* Ca$_4$AuZn in P4/mmm, no. 123: r²SCAN+D3(BJ)-ATM cell volume per atom 29 Å³/atom
* Cs$_2$PdH$_2$ in I4/mmm, no. 139: HSE06 hybrid DFT cell volume per atom 28 Å³/atom
* FeSnPb$_2$O$_6$ in R3, no. 146: DFT-LDA (remark: doubtful: it relaxed to a cell whose proportions differ from the given one's by over 8%) cell volume per atom 14 Å³/atom
* SrMg$_6$Zn$_4$ in P-6m2, no. 187: HSE06 hybrid DFT cell volume per atom 22 Å³/atom
* K$_2$AgAuSeS in Cm, no. 8: HISS cell volume per atom 27 Å³/atom
* Sr$_4$Zn in I4/m, no. 87: GGA-PBEsol cell volume per atom 42 Å³/atom
* HfTiSi2O8 in Imm2: SevenNet-0 (machine-learned potential) cell volume per atom 10 Å³/atom
* SrRhAs in P6$_3$/mmc, no. 194: GGA-PBEsol cell volume per atom 23 Å³/atom
* ZrRuGe in Pnma, no. 62: GGA-PBEsol cell volume per atom 16 Å³/atom
* Y$_3$BiC$_6$N$_{12}$ in R3, no. 146: r2SCAN meta-GGA cell volume per atom 17 Å³/atom
* V$_5$Cr$_4$ in I4/mmm, no. 139: r²SCAN+rVV10 cell volume per atom 12 Å³/atom
* Ta$_3$Nb$_3$PdPt in R3, no. 146: GGA-PBEsol cell volume per atom 17 Å³/atom
* Sn$_4$SSe$_7$ in Cm, no. 8: PET-OMat-S+D3(BJ) (machine-learned potential) cell volume per atom 25 Å³/atom
* Li$_2$CaY$_3$S$_6$ in C2/m, no. 12: GGA-PBEsol cell volume per atom 20 Å³/atom
* InAlAsSb in P3m1, no. 156: HSE06 hybrid DFT cell volume per atom 29 Å³/atom
* La$_4$In$_2$O in I4/mmm, no. 139: HISS cell volume per atom 30 Å³/atom
* KClF$_2$ in R-3m, no. 166: PET-MAD-S 1.6+D3(BJ) (machine-learned potential) cell volume per atom 23 Å³/atom
* InGaAs$_2$ in Cmmm, no. 65: GFN1-xTB (tight binding) cell volume per atom 27 Å³/atom
* Y$_2$Ag$_2$Ga$_3$ in C2/m, no. 12: r²SCAN+D3(BJ)-ATM+SOC cell volume per atom 20 Å³/atom
* MnBeTe$_2$ in Cm, no. 8: LC-ωPBE (remark: not the ground state) cell volume per atom 26 Å³/atom
* RuPdAs in F-43m, no. 216: PET-OMAD-S (machine-learned potential) cell volume per atom 16 Å³/atom
* La3Rh4Ga2 in C2/m: GGA-PBEsol cell volume per atom 20 Å³/atom
* Ag$_2$Se$_2$S in C2/m, no. 12: SG4 cell volume per atom 22 Å³/atom
* Zr$_3$Al$_2$ in P4$_2$/mnm, no. 136: PET-OMat-S (machine-learned potential) cell volume per atom 21 Å³/atom